DFT results

* GaMo2C MAX phase, +2% uniaxial strain along [1-100]: PBEsol lowest q = 0 optical phonon frequency ν_opt (minus sign if imaginary) 81.83 1/cm
* trigonal Cd2Mg2SSe3 (P3m1), +2% biaxial strain in the (11-20) plane, other dimensions held: PET-MAD-S 1.6+D3(BJ) (machine-learned potential) strain energy per atom 7.520 meV atom⁻¹, mean in-plane stress σ∥ (positive = tensile) 2.191 GPa
* MgCd4SeTe4 (Imm2): PET-OMat-S (machine-learned potential) lowest q = 0 optical phonon frequency ν_opt (minus sign if imaginary) 28.85 1/cm, average lattice thermal conductivity at 300 K 3.690 W/mK, κl,avg (300 K, no isotope scattering) 3.735 W/mK
* rhombohedral BiLuO3 (R-3), at 8 GPa: HSE06 calculated energy band gap 3.63 eV
* CdI2-type NiO2, +3% shear strain between [11-20] and [0001]: HSE06+D3 mean nearest-neighbour distance 1.846 Å, minimum first-shell coordination distance d_min of O 1.846 Å, longest O–neighbour distance in the first coordination sphere 1.847 Å
* rhombohedral GaIn4P3As2 (R3m): GFN1-xTB (tight binding) stiffness matrix element C44 19.38 GPa, νH 0.348, Vickers hardness HV from an empirical formula 3.211 GPa, vL (polycrystal) 4.294 km/s, polycrystalline shear wave velocity 2.075 km/s, elastic-constant Debye temperature TD 234.5 K
* orthorhombic ZnCaO2 (Cmcm): LDA V/N 11.8 A^3/atom
* orthorhombic GaIn2Sb3 (Imm2): HSE06 calculated energy band gap 0.34 eV
* triclinic Nb5TaZr2S12 (P1): PBEsol elastic-constant Debye temperature TD 359.7 K
* rhombohedral Pb3Mg2S5 (R-3m), -1% uniaxial strain along [1-100]: HSE06 calculated Eg^dir 1.402 eV, strain energy per atom 0.511 meV atom⁻¹, uniaxial normal stress (compression negative) -0.717 GPa
* rhombohedral ordered Mo0.25W0.75Se3 (R-3): GAM alloy formation enthalpy from the Im-3 parent compounds WSe3 and MoSe3 0.703 meV atom⁻¹
* rhombohedral FeInB2O6 (R-3): PET-OMat-S (machine-learned potential) (remark: not the ground state; without LO-TO splitting) maximum zone-center phonon frequency (no LO-TO splitting) 1193 1/cm